Task: estimate the r2SCAN+rVV10 result for Ag3RuCl7 in Cm.
Answer: net magnetic moment 0.18 μB per atom

Task: estimate the r2SCAN result for Mg3NiAu4 in P4/mmm.
Answer: shear modulus 29.8 GPa, Young's modulus 81.9 GPa, Poisson ratio 0.37, density 11.6 g/cm³, hydrostatic bulk modulus 107 GPa and universal anisotropy index 6.9